Within r2SCAN+U, MnReCl6 (space group R-3) is found to have a formation energy of -1.1 eV per atom.

RbCuSb2Se3S (space group Cmcm) was studied in r2SCAN+rVV10, where its volume equals 26 Å³ per atom.

Within r2SCAN+rVV10, Rb2SiI6 (space group Fm-3m) is found to have a volume of 39 Å³ per atom.

CsAgSiCl6 (space group P21) was studied in r2SCAN+rVV10, where its volume equals 28 Å³ per atom.

Within PBEsol+DMFT at 600 K, Cd2CrO4 (space group Fd-3m) (double counting: following, kelvin: 600) is found to have a magnetic ions' share of the states at the poorer edge of that gap of 67 %.

Tl2MgBr4 (space group Cmmm) was studied in r2SCAN+rVV10, where its density equals 4.79 g/cm³, its energy above competing phases equals 77 meV/atom and its cohesive energy equals 2.99 eV/atom.

Within r²SCAN, LiNdCd2 (space group Fm-3m) is found to have a volume of 24 Å³ per atom.

Within r²SCAN, Sc5Sn3 (space group Pbam) is found to have a calculated band gap of 0.0 eV.